HSE06 run on In2CdTeSSe2 in P1, No. 1 (remark: doubtful: it includes the strain energy of another functional's geometry) finished: energy of mixing from CdIn2S2Se2 and CdIn2Te2Se2 in the C2 structure = 3.524 meV/atom